compound & symmetry & case & theory & surface energy [J/m²] \\
\hline
Pt$_3$Ti$_5$ & #193 & (0001)-oriented surface & DFT (PBEsol) & 2.1 \\
HfNb$_4$Ti$_2$ & #166 & (11$\bar{2}$0)-oriented surface & r2SCAN meta-GGA & 2.0 \\